compound & symmetry & case & functional & remark & result & measured \\
\hline
NaNb$_{2}$O$_{5}$ & Cmmm, no. 65 & - & BLYP & - & N(E) within ~0.4 eV of E$_{F}$ 0.192 states/eV per atom & - \\
rutile titanium dioxide(100) & P4$_{2}$/mnm, no. 136 & 9.3 Å thick film & PBE & - & electron affinity χ 5.2 eV & TiO2 (rutile, P42/mnm): electron affinity 3.9 eV (approximate) \\
MoN$_{2}$Ti & P3m1, no. 156 & neutral Mo vacancy (site 1 of 2), 32-atom cell, chemical potentials of the pure elements & PBE & - & defect formation energy 1.9 eV & - \\
Mg$_{3}$SSe$_{2}$(11$\bar{2}$0) & P3m1, no. 156 & 4.2 Å thick film & LDA & - & electron affinity χ 3.4 eV & - \\
LiAg2Ga & Fm-3m & neutral Ga vacancy, 32-atom cell, from the pure elements & PET-MAD-S 1.6 (machine-learned potential) & - & defect formation energy 1.3 eV & - \\
Ge$_{5}$PbSi$_{2}$Sn$_{2}$ & C2, no. 5 & - & GFN1-xTB (tight binding) & - & K$_{0}$ 68 GPa & - \\
ordered In$_{0.5}$Ga$_{0.5}$Se & P$\bar{3}$m1, no. 164 & nanosheet, 2L & LDA & - & electron affinity χ 4.7 eV & - \\
ordered Zr$_{0.5}$Ti$_{0.5}$N & P4/mmm, no. 123 & substitutional Hf on the Ti site, 1 out of 8 & PBEsol & - & N(E) within ~0.4 eV of E$_{F}$ 0.380 states/eV per atom & - \\
ScAlN2 & - & (11-20) film, about 9 Å thick ({110} on the underlying cubic axes) & PBEsol & - & electron affinity χ 2.9 eV & - \\
CMoNNb & P3m1, no. 156 & neutral N-on-C antisite, 36-atom supercell & PBE & - & N(E) within ~0.4 eV of E$_{F}$ 0.355 states/eV per atom & - \\
Ge$_{3}$Ni$_{2}$Pd$_{4}$ & Amm2, no. 38 & substitutional Li on the Pd site (site 3 of 3), 6.25% Li doping & r2SCAN & - & N(E) within ~0.4 eV of E$_{F}$ 0.247 states/eV per atom & - \\
CHf$_{2}$N$_{4}$Ti$_{3}$ & R$\bar{3}$m, no. 166 & - & MACE-MPA-0 (machine-learned potential) & - & K$_{0}$ 274 GPa & - \\
ordered Hf$_{0.5}$Ti$_{0.5}$Cl$_{4}$ & P2, no. 3 & substitutional Zr on the Ti site, 1 out of 4 & PBE+D3(BJ) & - & calculated largest E$_{g}$ near the Fermi energy 2.412 eV; calculated HOMO-LUMO energy gap ΔE$_{HL}$ 2.412 eV & - \\
ordered Hf$_{0.75}$Zr$_{0.25}$O$_{2}$ & I$\bar{4}$2m, no. 121 & neutral Zr-on-Hf antisite (site 2 of 2), 48-atom cell, chemical potentials of the pure elements & MACE-MPA-0+D3(BJ) (machine-learned potential) & - & defect formation energy 0.6 eV & - \\
CHfMoN(11$\bar{2}$0) & P3m1, no. 156 & 4.4 Å thick film & PBE & doubtful: it includes the strain energy of another functional's geometry & surface energy per unit area 2.7 J/m² & - \\
zinc-blende gallium phosphide(110) & - & 7.7 Å thick film & rSCAN & doubtful: it includes the strain energy of another functional's geometry & surface energy per unit area 0.9 J/m² & surface energy 1.9 J/m² (zinc-blende, (110) face) \\
Mo$_{3}$NbW$_{2}$ & Cmm2, no. 35 & - & r2SCAN & - & calculated bandgap 0.0 eV & - \\
CoMg$_{3}$O$_{8}$Si$_{2}$ & Pmc2$_{1}$, no. 26 & - & LAK & - & total magnetic moment per atom 0.2 μB/atom & - \\
AgCo(11$\bar{2}$0) & P$\bar{6}$m2, no. 187 & 4.1 Å thick film & PBE & - & average nearest-neighbor distance 2.480 angstrom; film thickness t from the outermost nuclear positions 2.949 angstrom; minimum atomic pair distance r$_{min}$ 2.118 angstrom & - \\
C$_{4}$GeSi$_{4}$Sn & P3m1, no. 156 & neutral Si vacancy (site 3 of 4), 30-atom supercell & PBE & - & N(E) within ~0.4 eV of E$_{F}$ 0.239 states/eV per atom & - \\
AlInPSb & R3m, no. 160 & - & RPBE+D3 & - & N(E) within ~0.4 eV of E$_{F}$ 0.091 states/eV per atom & - \\
CoCuSi$_{4}$(11$\bar{2}$0) & R$\bar{3}$m, no. 166 & 3.9 Å thick film & BLYP & doubtful: it includes the strain energy of another functional's geometry & surface energy per unit area 0.7 J/m² & - \\
ordered Mg$_{0.5}$Zn$_{0.5}$O(11$\bar{2}$0) & R3m, no. 160 & 8.2 Å thick film & r2SCAN & - & electron affinity χ 3.4 eV & - \\
AlC$_{2}$GaTi$_{6}$ & P4/mmm, no. 123 & substitutional Mg on the Ti site (site 3 of 3), 4.17% Mg doping & PBEsol & - & N(E) within ~0.4 eV of E$_{F}$ 0.633 states/eV per atom & - \\